DFT results

* monoclinic HfO2 (space group P21/c), Al on Hf's site next to Sc on Hf's site, charge -1, spin 1/2, about C1 symmetry, nucleus: Hf with 7 O at 2.03 to 2.29 Å, 2.12 Å from the atom with the most spin: r2SCAN on HSE06 geometries (remark: this charge is never the stable one) spin-up minus spin-down electron count in the atom's Voronoi cell -0.015 electrons
* 3C-SiC (space group F-43m), B on C's site next to a vacancy of C, 3C polytype, charge 0, spin 1/2, about Cs symmetry, nucleus: C with 4 Si at 1.86 to 1.89 Å, 3.56 Å from the atom with the most spin, mean of 2 alike: r2SCAN on HSE06 geometries spin-up minus spin-down electron count in the atom's Voronoi cell 0.031 electrons
* monoclinic ZrO2 (space group P21/c), Ge–Hf defect pair (Ge_Zr–Hf_Zr), charge -1, spin 1/2, about C1 symmetry, nucleus: Hf with 7 O at 2.04 to 2.27 Å, part of the defect, 3.06 Å from the atom with the most spin: DD-PBE0 on HSE06 geometries (remark: this charge is never the stable one) spin-up minus spin-down electron count in the atom's Voronoi cell 0.001 electrons
* hexagonal La2O3, Al–Sr defect pair (Al_La–Sr_La), charge 0, spin 1/2, about C1 symmetry, nucleus: La with 7 O at 2.35 to 2.76 Å, 2.75 Å from the atom with the most spin: DD-PBE0 on HSE06 geometries (remark: a lower, rearranged state exists) spin-up minus spin-down electron count in the atom's Voronoi cell -0.006 electrons
* ZrHfO4 (space group Pc), Ag at the Hf position, polar orthorhombic phase, Hf and Zr in alternate (001) planes, charge -2, spin 1/2, about C1 symmetry, nucleus: O with 2 Zr at 2.12 to 2.19 Å, 1 Hf at 2.19 Å and 1 Ag at 2.21 Å, 2.21 Å from the atom with the most spin: r2SCAN on HSE06 geometries spin-up minus spin-down electron count in the atom's Voronoi cell 0.097 electrons
* diamond-cubic Ge (space group Fd-3m), Al–S defect pair (Al_Ge–S_Ge), at the measured lattice, charge 0, spin 1/2, about C3v symmetry, nucleus: Ge with 4 Ge at 2.45 Å, 7.92 Å from the atom with the most spin, mean of 6 alike: r2SCAN on HSE06 geometries (remark: the cell is far too small for this state; sensitive to the k-mesh) spin-up minus spin-down electron count in the atom's Voronoi cell 0.009 electrons
* rutile SnO2, Cr at the Sn position, charge 0, spin 1, about D2h symmetry, nucleus: Sn with 6 O at 2.06 to 2.08 Å, 3.69 Å from the atom with the most spin, mean of 4 alike: DD-PBE0 on HSE06 geometries spin-up minus spin-down electron count in the atom's Voronoi cell 0.001 electrons
* α-quartz SiO2 (space group P3221), Hf–Sn defect pair (Hf_Si–Sn_Si), charge +1, spin 1/2, about C1 symmetry, nucleus: Hf with 6 O at 1.89 to 2.76 Å, part of the defect, 2.28 Å from the atom with the most spin: DD-PBE0 on HSE06 geometries spin-up minus spin-down electron count in the atom's Voronoi cell -0.013 electrons
* cubic GaAs, Sn at the As position, charge 0, spin 1/2, about C1 symmetry, nucleus: Ga with 3 As at 2.43 to 2.45 Å and 1 Sn at 2.65 Å, 2.65 Å from the atom with the most spin: r2SCAN on HSE06 geometries (remark: probably depends on the cell's size; sensitive to the k-mesh) spin-up minus spin-down electron count in the atom's Voronoi cell 0.118 electrons